Computed values

Crystal, Space group, Case, Method, net magnetization [Bohr magnetons per atom]
CrAl4, I4/m, "(101) surface, 12.1 Å film", DFT-r2SCAN, 0.6